First-principles data

According to r²SCAN+U, Rb2KMnO4 (space group Imm2) has a net spin moment of 0.25 μB/atom.
According to r2SCAN, Cu3Sn4O12 (space group Im-3) has a volumetric mass density of 6.52 g/cm³.